crystal & case & method & remark & result \\
\hline
amorphous SiO₂ with 4.1×10¹⁴ OH/cm² & reaction O-H* + Ni(dmap)2 → O-Ni(dmap)* + Hdmap (Ni(dmap)2 = bis(1-dimethylamino-2-propoxo)nickel) at a full inhibitor layer of (dimethylamino)trimethylsilane (bound by SiMe3(NMe2) + H* → SiC3H9* + C2H7N; 2.8 per nm²), supercell area of 1.45 nm² & ωB97M-V//r2SCAN+rVV10 & not checked against measurements; from a constrained structure, not a true saddle; its electronic state is in doubt; one patch of a glass that a learned potential made; the slab has a lower form & energy of the transition state with respect to the separated reactants 1.85 eV; ETS(inhibited) − ETS(uninhibited), each at its best site 3.48 eV \\
amorphous HfO2 with 6.7 OH per nm² & reaction O-H* + HfCl4 → O-HfCl3* + HCl at a full inhibitor layer of butanoic acid (bound by nPrCOOH + OH* → C4H7O2* + H2O; 5.0 per nm²), 1.19 nm² cell & ωB97M-V//r2SCAN+rVV10 & not checked against measurements; a lower path may exist; from a constrained structure, not a true saddle; one patch of a glass that a learned potential made & energy of the transition state with respect to the separated reactants 2.52 eV; ETS − EIS, with the adsorbed state as initial state (IS) 3.05 eV; ETS(inhibited) − ETS(uninhibited), each at its best site 4.12 eV \\
bare W(110) & reaction SiH2I2 → SiH2I* + I* at a full inhibitor layer of butanethiol (bound by BuSH → C4H9S* + ½ H2; 6.1 per nm²), less one molecule per cell,, 1.48 nm² cell & r2SCAN+rVV10 & not checked against measurements; the inhibitors move aside, over an unknown barrier; the reference layer relaxed to a lower form; the top may be a constrained point on the way into the layer & energy of the transition state with respect to the separated reactants -0.05 eV \\
bare cubic TaN(100), distorted & reaction MoO2Cl2 → MoO2Cl* + Cl* at a full inhibitor layer of bis(dimethylamino)dimethylsilane (bound by SiMe2(NMe2)2 → SiC4H12N* + C2H6N*; 1.3 per nm²), less one molecule per cell,, supercell area of 1.54 nm² & r2SCAN+rVV10 & not checked against measurements; its electronic state is in doubt; the ideal slab's distortion is peculiar to this cell & energy of the transition state with respect to the separated reactants -6.36 eV; ETS(inhibited) − ETS(uninhibited), each at its best site -0.44 eV \\
bare Ru(0001) surface & reaction Hf(MeCp)2Me2 → C14H19Hf* + H* (by C-H scission; Hf(MeCp)2Me2 = dimethylbis(methylcyclopentadienyl)hafnium), supercell area of 1.57 nm² & RPBE//r2SCAN+rVV10 & r2SCAN+rVV10 missed its lab check on barriers; a higher saddle may lie on the way; a lower path may exist & energy of the transition state with respect to the separated reactants 1.54 eV \\
bare Mo(110) & reaction Si(OH)(OtBu)3 → Si(OtBu)3* + OH* (Si(OH)(OtBu)3 = tris(tert-butoxy)(hydroxy)silane) at a full inhibitor layer of (dimethylamino)trimethylsilane (bound by SiMe3(NMe2) → SiC5H14N* + ½ H2; 2.0 per nm²), 1.54 nm² cell & optB88-vdW//r2SCAN+rVV10 & not checked against measurements; from a constrained structure, not a true saddle; the inhibitors move aside, over an unknown barrier & energy of the transition state with respect to the separated reactants 0.74 eV; ETS − EIS, with the adsorbed state as initial state (IS) 1.73 eV; ETS(inhibited) − ETS(uninhibited), each at its best site 2.46 eV \\
β-Si₃N₄(0001) with Cl and NH coverages of 6.0 and 6.0 nm⁻² & reaction Cl* + MoF6 → F* + MoF5Cl, supercell area of 1.50 nm² & HSE06-D3(BJ)//r2SCAN+rVV10 with a ωB97M-V cluster correction & r2SCAN+rVV10 missed its lab check on barriers & energy of the transition state with respect to the separated reactants 1.54 eV \\
amorphous Al2O3 with 7.2 OH per nm² & reaction O-H* + MoCl5 → O-MoCl4* + HCl at a full inhibitor layer of phenylphosphonic acid (bound by PhPO3H2 + OH* → PC6H6O3* + H2O; 3.6 per nm²), less one molecule per cell,, 1.11 nm² cell & r2SCAN+rVV10 & not checked against measurements; one patch of a glass that a learned potential made; the slab has a lower form & energy of the transition state with respect to the separated reactants 0.15 eV; ETS − EIS, with the adsorbed state as initial state (IS) 1.28 eV; ETS(inhibited) − ETS(uninhibited), each at its best site 1.46 eV; reaction energy to the adsorbed products, relative to the separated reactants -0.01 eV; overall energy change of reaction from isolated reactants to isolated products -0.59 eV \\
bare Cu(111) surface & reaction Ru(acac)2(CO)2 → Ru(acac)(CO)2* + acac* (Ru(acac)2(CO)2 = bis(acetylacetonato)dicarbonylruthenium) at a full inhibitor layer of butanethiol (bound by BuSH → C4H9S* + ½ H2; 6.1 per nm²), supercell area of 1.48 nm² & optB88-vdW//r2SCAN+rVV10 & not checked against measurements; a surface atom is drawn up, over an unknown barrier; from a constrained structure, not a true saddle; its electronic state is in doubt & energy of the transition state with respect to the separated reactants 2.00 eV; ETS − EIS, with the adsorbed state as initial state (IS) 2.63 eV; ETS(inhibited) − ETS(uninhibited), each at its best site 3.12 eV \\
amorphous TiO₂ with 4.1×10¹⁴ OH/cm² & reaction [C5H7O2]* + TiCl4 → Cl* + [C5H7O2]TiCl3* at a full inhibitor layer of acetylacetone (enol) (bound by Hacac + OH* → C5H7O2* + H2O; 2.0 per nm²), less one molecule per cell,, supercell area of 1.46 nm² & r2SCAN+rVV10 & not checked against measurements; from a constrained structure, not a true saddle; one patch of a glass that a learned potential made & energy of the transition state with respect to the separated reactants -0.29 eV; ETS − EIS, with the adsorbed state as initial state (IS) 0.67 eV \\
bare Pt(111) surface & reaction [C4H7O]* + MoCl5 → Cl* + [C4H7O]MoCl4* at a full inhibitor layer of butanal (bound by butanal → C4H7O* + ½ H2; 5.4 per nm²), supercell area of 1.67 nm² & rev-vdW-DF2//r2SCAN+rVV10 & not checked against measurements; an unconfirmed saddle; the reference layer relaxed to a lower form & energy of the transition state with respect to the separated reactants 1.43 eV \\
bare Co(0001) surface & reaction MoO2Cl2 → MoO2Cl* + Cl* at a full inhibitor layer of butylphosphonic acid (bound by BuPO3H2 → PC4H10O3* + ½ H2; 5.4 per nm²), supercell area of 1.47 nm² & r2SCAN+rVV10 & not checked against measurements; from a constrained structure, not a true saddle; the inhibitors move aside, over an unknown barrier; the top may be a constrained point on the way into the layer & energy of the transition state with respect to the separated reactants 2.36 eV \\
clean (010) surface of orthorhombic NiSi (Pnma, b < a and b < c) & reaction Ru(tmm)(CO)3 → Ru(tmm)(CO)2* + CO* (Ru(tmm)(CO)3 = tricarbonyl(trimethylenemethane)ruthenium) at a full inhibitor layer of butanethiol (bound by BuSH → C4H9S* + H*; 4.4 per nm²), supercell area of 1.13 nm² & r2SCAN+rVV10 & not checked against measurements; the slab has a lower form & energy of the transition state with respect to the separated reactants 1.71 eV; ETS − EIS, with the adsorbed state as initial state (IS) 2.30 eV; ETS(inhibited) − ETS(uninhibited), each at its best site 3.19 eV; reaction energy to the adsorbed products, relative to the separated reactants 1.42 eV \\
TiN (100), bare & reaction [C4H10Si]H* + MoCl5 → [C4H10Si]MoCl4* + HCl at a full inhibitor layer of butylsilane (bound by SiH3(nBu) → SiC4H11* + ½ H2; 5.6 per nm²), less one molecule per cell,, supercell area of 1.78 nm² & r2SCAN+rVV10 & not checked against measurements; a lower path may exist; from a constrained structure, not a true saddle; other bonds change too; the true top may be higher & energy of the transition state with respect to the separated reactants 2.02 eV \\
amorphous WO3 with 4.1 OH per nm² (a model of tungsten's native oxide), carrying the product of Mo(C6H6)2 → Mo(C6H6)* + C6H6 & reaction Mo(C6H6)* + H2 → Mo(H2)* + C6H6, supercell area of 1.46 nm² & r2SCAN+rVV10 & not checked against measurements; a lower path may exist; one patch of a glass that a learned potential made; the precursor's own reaction is doubtful; the products lie above the transition state; the reference surface relaxed to a lower form & energy of the transition state with respect to the separated reactants 0.63 eV \\
GaN(0001), with OH on three in four of the top Ga atoms and H2O on the rest & reaction O-H* + MoF6 → O-MoF5* + HF, 1.05 nm² cell & r2SCAN+rVV10 & this method missed its lab check on barriers; a higher saddle may lie on the way; the polar slab has an unscreened field; the slab has a lower form & energy of the transition state with respect to the separated reactants -1.12 eV \\